Computed values

When GaGe2SbTe6 (P1) is calculated with HSE06, the computed band gap is 0.82 eV.
When LBO (LiB3O5) (Pna21) is calculated with HSE06, the computed band gap is 8.35 eV. As measured, LiB3O5 (Pna21) has a band gap of 7.78 eV (298 K, direct).